Computed values

Task: estimate the AMSET without the carriers' screening of phonons (r²SCAN's bands fitted to HSE06's, with spin-orbit coupling) result for InGaTe$_3$Se$_2$ (#8) (temperature: 300, bands: hse06, carriers: electrons, doping: 19).
Answer: Seebeck coefficient calculated with AMSET at 300 K and an electron concentration of 10¹⁹ cm⁻³ -233 μV K⁻¹

Q: What does AMSET (r²SCAN's bands fitted to HSE06's, with spin-orbit coupling) give for strontium metagermanate (SrGeO$_3$) (#221) (temperature: 300, bands: hse06, carriers: electrons, doping: 19)?
A: The Seebeck coefficient calculated with AMSET at 300 K and an electron concentration of 10¹⁹ cm⁻³ is -84 μV K⁻¹, the n-type PF_max at 300 K calculated with AMSET is 3.6 μW/(cm K²), the peak n-type thermoelectric power factor S²σ at 300 K along the most favorable axis, from AMSET is 3.6 μW/(cm K²), the AMSET n-type PF_best/PF_worst at 300 K and the optimal doping for the best axis is 1.0 and the zT_max (n-type, 300 K, assumed κ$_{lat}$) is 0.10.

Q: What does AMSET (r²SCAN's bands fitted to HSE06's, with spin-orbit coupling) give for rutile-type silicon dioxide (temperature: 300, bands: hse06, carriers: electrons, doping: 19)?
A: The Seebeck coefficient calculated with AMSET at 300 K and an electron concentration of 10¹⁹ cm⁻³ is -183 μV K⁻¹, the n-type PF_max at 300 K calculated with AMSET is 6.9 μW/(cm K²), the peak n-type thermoelectric power factor S²σ at 300 K along the most favorable axis, from AMSET is 7.9 μW/(cm K²), the AMSET n-type PF_best/PF_worst at 300 K and the optimal doping for the best axis is 1.2 and the zT_max (n-type, 300 K, assumed κ$_{lat}$) is 0.20.